## Ga₃Ni₄Y₂Si (P4̄m2), neutral vacant yttrium site, 30-atom cell
DFT-r2SCAN results
density of states within about 0.4 eV of the Fermi level: 0.599 states/eV per atom

## GaCu₃ (Pm3̄m)
DFT-HSE06 results
density of states within about 0.4 eV of the Fermi level: 0.236 states/eV per atom

## InZnRhZr (F4̄3m), tantalum-on-zirconium substitution, 1 in 8
HSEsol results
density of states within about 0.4 eV of the Fermi level: 0.198 states/eV per atom

## TaNbRu4Rh2 (Pmm2), neutral Nb vacancy, 32-atom cell
DFT-r2SCAN results
density of states within about 0.4 eV of the Fermi level: 1.003 states/eV per atom

## Hf₃Te₂ (I4/mmm), selenium-on-tellurium substitution, 1 in 10
HSEsol results
density of states within about 0.4 eV of the Fermi level: 0.381 states/eV per atom

## NbTa₆ (R3̄), neutral tantalum-on-niobium antisite defect, 35-atom cell
DFT-PBEsol results
density of states within about 0.4 eV of the Fermi level: 1.346 states/eV per atom

## La₅CaS₈ (I4̄), zirconium-on-lanthanum substitution (site 1 of 2), 1 in 10
vdW-DF-cx results
density of states within about 0.4 eV of the Fermi level: 0.319 states/eV per atom

## MoW₃Ta₂N₆ (P3m1), neutral vacant molybdenum site, 48-atom cell
r2SCAN+SOC results
density of states within about 0.4 eV of the Fermi level: 0.452 states/eV per atom